The (11-20) surface of Al2O3 (R-3) (9.6 Å film) was studied in HSE06@PBE, where its theoretical minimum direct band gap equals 5.459 eV. In the lab, bulk Al2O3 (α (sapphire), R-3c) shows a band gap of 8.8 eV.
A Ge_Sb center in pyrochlore AgSbO3 (1/8 substitution) was studied in SevenNet-l3i5 (machine-learned potential), where its energy of substitution equals 0.45 eV.
A sheet of trigonal B2CTe (P3m1) (2-layer-thick film) was studied in MS2 (remark: doubtful), where its work function Φ equals 3.11 eV.
Within PET-OMat-S (machine-learned potential), cubic YB6 (yttrium boride) (Pm-3m) is found to have a formation energy of -0.40 eV atom⁻¹.
Within r2SCAN meta-GGA, a (100)-oriented surface of monoclinic CoNiAl2 intermetallic (P2_1) (slab thickness = 4.6 Å) is found to have a work function Φ of 4.69 eV.
A neutral V_Te center (next to 6 Sb) in monoclinic BiSbTe3 (C2/m) (supercell of 30 atoms) was studied in PBE+D3(BJ), where its avg. 1NN radial relaxation around the defect (+ outward, − inward) equals -0.122 Å and its maximum host-atom displacement equals 0.126 Å.
Within GGA-PBEsol, a (11-20)-oriented surface of rhombohedral ordered In0.6Ga0.2Al0.2P (R3m) (slab thickness = 6.1 Å) is found to have a valence band maximum below the vacuum level of 5.37 eV.
A neutral V_P center (site 2 of 3) in monoclinic ordered GaP0.5As0.5 (Pm) (24-atom cell, μi = μi(pure element)) was studied in r2SCAN meta-GGA, where its ΔEf equals 3.56 eV.
Within GGA-PBEsol, orthorhombic Ni12Al2BiSb (nickel aluminum bismuth antimonide) (Fmm2) is found to have a formation energy of -0.21 eV atom⁻¹.
cubic AlB3N4 (P-43m) was studied in DFT-LDA, where its ω_max(Γ) of the simulation cell equals 1038 cm⁻¹ and its BN–AlN mixing energy (F-43m endmembers as reference) equals 303.2 meV per atom.
An Ag_Ni center in fcc Ni (1/27 substitution) was studied in GGA-PBE, where its energy of substitution equals 1.22 eV.
Within r2SCAN meta-GGA, a (100)-oriented surface of tetragonal Y2Pd2Pb intermetallic (P4/mbm) (slab thickness = 3.9 Å) (remark: doubtful) is found to have a N(E) within ~0.2 eV of EF of 0.676 states/eV per atom.